Calculated properties

Q: What does DFT-r2SCAN give for orthorhombic VTaO5 (#26)?
A: The electron effective mass is 1.56 m_0.